Calculated properties

Task: estimate the DFT-PBEsol result for the Mg cluster of 2 atoms on β-Si₃N₄(101̄0) carrying 4.5 NH₂/nm² and 4.5 NH/nm² (lowest-energy isomer identified, without surface reaction) (remark: the same calculation in r2SCAN+rVV10 missed its lab check).
Answer: per-atom dissociation energy of the supported cluster into isolated adatoms 0.15 eV, adatom detachment energy (one atom, final state an isolated adatom) 0.30 eV, energy per atom above the bulk-metal reference 1.31 eV and per-atom atomisation energy of the adsorbed cluster into gas-phase atoms, leaving the clean slab 0.40 eV

Task: estimate the HSE06+D3(BJ)//r2SCAN+rVV10 result for Fe2/H-Si(111), with one H on every top Si atom (putative ground state, reactive adsorption included) (remark: the same calculation in r2SCAN+rVV10 missed its lab check; an atom lies within the surface; the lowest form lies wholly beneath the top layer; it reacts with the surface, and a lower structure may well be missing).
Answer: per-atom dissociation energy of the supported cluster into isolated adatoms 0.09 eV and per-atom atomisation energy of the adsorbed cluster into gas-phase atoms, leaving the clean slab 2.18 eV

Task: estimate the rev-vdW-DF2 result for a 6-atom Nb cluster on monolayer 1T-HfS2 (lowest form found, unreacted with the surface) (remark: the same calculation in r2SCAN+rVV10 missed its lab check; rests on an intact structure that is metastable against reacting with the surface).
Answer: per-atom dissociation energy of the supported cluster into isolated adatoms 0.42 eV, adatom detachment energy (one atom, final state an isolated adatom) 0.85 eV, energy per atom above the bulk-metal reference 1.70 eV and fragmentation energy into adsorbed clusters of 4 and 2 atoms 1.35 eV

Q: What does r2SCAN+rVV10 give for Ru_6/GaN(101̄0) (clean surface) (lowest-energy isomer identified, without surface reaction) (remark: this method missed its lab check; the intact adatom is only metastable; a larger cell may hold a lower, longer shape; the flat form isn't level)?
A: The per-atom dissociation energy of the supported cluster into isolated adatoms is 1.73 eV and the adatom detachment energy (one atom, final state an isolated adatom) is 2.49 eV.

Q: What does DFT-PBEsol give for Ir_2 cluster on the clean m-WO₃(001) surface (lowest-energy isomer identified, without surface reaction) (remark: the same calculation in r2SCAN+rVV10 missed its lab check; an atom lies within the surface)?
A: The per-atom dissociation energy of the supported cluster into isolated adatoms is 0.32 eV, the adatom detachment energy (one atom, final state an isolated adatom) is 0.64 eV, the energy per atom above the bulk-metal reference is 3.31 eV and the per-atom atomisation energy of the adsorbed cluster into gas-phase atoms, leaving the clean slab is 5.07 eV.

Task: estimate the r2SCAN+rVV10 result for Ti_3 cluster supported on a MoTe₂ monolayer (lowest-energy isomer identified, without surface reaction) (remark: this method missed its lab check).
Answer: per-atom dissociation energy of the supported cluster into isolated adatoms 0.83 eV, adatom detachment energy (one atom, final state an isolated adatom) 1.69 eV, energy per atom above the bulk-metal reference 2.23 eV and per-atom atomisation energy of the adsorbed cluster into gas-phase atoms, leaving the clean slab 2.64 eV

Task: estimate the HSE06+D3(BJ)//r2SCAN+rVV10 result for the clean α-MoO₃(010) surface with an adsorbed Co_6 cluster (lowest-energy isomer identified, without surface reaction) (remark: the same calculation in r2SCAN+rVV10 missed its lab check; an atom lies within the surface; includes the cost of raising sunken adatoms to the surface; the program warned about an electronic state; the flat form isn't level).
Answer: per-atom dissociation energy of the supported cluster into isolated adatoms -0.72 eV

Task: estimate the DFT-PBEsol result for a supported Re_3 cluster on SiC(0001) (4H polytype, one terminal H on every top Si site) (putative ground state, reactive adsorption included) (remark: the same calculation in r2SCAN+rVV10 missed its lab check; it reacts with the surface, and a lower structure may well be missing).
Answer: per-atom dissociation energy of the supported cluster into isolated adatoms 1.42 eV, energy per atom above the bulk-metal reference 3.18 eV and per-atom atomisation energy of the adsorbed cluster into gas-phase atoms, leaving the clean slab 5.60 eV

Task: estimate the RPBE result for iron cluster (n = 6) on a bare WC(0001) substrate with an tungsten-terminated surface (lowest-energy isomer identified, without surface reaction) (remark: the same calculation in r2SCAN+rVV10 missed its lab check; a larger cell may hold a lower, longer shape).
Answer: per-atom dissociation energy of the supported cluster into isolated adatoms 0.26 eV, adatom detachment energy (one atom, final state an isolated adatom) 0.41 eV, energy per atom above the bulk-metal reference 0.30 eV, per-atom atomisation energy of the adsorbed cluster into gas-phase atoms, leaving the clean slab 3.97 eV, fragmentation energy into adsorbed clusters of 4 and 2 atoms 0.61 eV and fragmentation energy into adsorbed clusters of 3 and 3 atoms 0.63 eV

Task: estimate the rev-vdW-DF2 result for Nb_6 cluster on the clean m-HfO₂(1̄11) surface (lowest-energy isomer identified, without surface reaction) (remark: the same calculation in r2SCAN+rVV10 missed its lab check; rests on an intact structure that is metastable against reacting with the surface).
Answer: per-atom dissociation energy of the supported cluster into isolated adatoms 2.60 eV and adatom detachment energy (one atom, final state an isolated adatom) 3.13 eV

Task: estimate the r2SCAN+rVV10 result for Fe_4 on the (101) surface of α-cristobalite SiO₂ bearing 4.9 F atoms per nm² (lowest-energy isomer identified, without surface reaction) (remark: this method missed its lab check; rests on an intact structure that is metastable against reacting with the surface).
Answer: per-atom dissociation energy of the supported cluster into isolated adatoms 1.93 eV, adatom detachment energy (one atom, final state an isolated adatom) 3.07 eV, energy per atom above the bulk-metal reference 2.76 eV, per-atom atomisation energy of the adsorbed cluster into gas-phase atoms, leaving the clean slab 2.13 eV and fragmentation energy into adsorbed clusters of 2 and 2 atoms 3.26 eV

Task: estimate the HSE06+D3(BJ)//r2SCAN+rVV10 result for Zn_6 on monolayer h-BN (lowest-energy isomer identified, without surface reaction) (remark: the same calculation in r2SCAN+rVV10 missed its lab check; a larger cell may hold a lower, longer shape).
Answer: per-atom dissociation energy of the supported cluster into isolated adatoms 0.14 eV, per-atom atomisation energy of the adsorbed cluster into gas-phase atoms, leaving the clean slab 0.37 eV and fragmentation energy into adsorbed clusters of 4 and 2 atoms 0.24 eV

Q: What does r2SCAN+rVV10 give for a cluster of 5 Zn atoms on the clean Ta termination of θ-TaN(0001) (lowest-energy isomer identified, without surface reaction) (remark: this method missed its lab check; a larger cell may hold a lower, longer shape; the program warned about an electronic state; the slab's magnetism may be an artefact)?
A: The per-atom dissociation energy of the supported cluster into isolated adatoms is -0.01 eV, the adatom detachment energy (one atom, final state an isolated adatom) is 0.14 eV, the energy per atom above the bulk-metal reference is -0.57 eV, the per-atom atomisation energy of the adsorbed cluster into gas-phase atoms, leaving the clean slab is 2.26 eV and the fragmentation energy into adsorbed clusters of 3 and 2 atoms is 0.14 eV.

Q: What does RPBE give for a 4-atom Au cluster on bare CoSi2(111), ending in a Si-Co-Si trilayer (lowest form found, unreacted with the surface) (remark: the same calculation in r2SCAN+rVV10 missed its lab check)?
A: The per-atom dissociation energy of the supported cluster into isolated adatoms is -0.28 eV, the adatom detachment energy (one atom, final state an isolated adatom) is -0.20 eV, the energy per atom above the bulk-metal reference is -0.18 eV, the per-atom atomisation energy of the adsorbed cluster into gas-phase atoms, leaving the clean slab is 2.64 eV and the fragmentation energy into adsorbed clusters of 2 and 2 atoms is -0.09 eV.